Calculated properties

gas-phase protolysis Co(acac)2 + H2O2 → Co(acac)(OOH) + Hacac, Hacac: acetylacetone (enol), acac: acetylacetonate; ωB97X-D3(BJ); new Co–O bond length in the first product: 1.84 Å; Mayer bond order between the newly bonded Co and O atoms in the first product: 1.03; first product's Hirshfeld charge on cobalt: 0.43 e; length of the newly formed H–O bond in the second product: 1.01 Å; H-O Mayer BO (bond formed, product 2): 0.86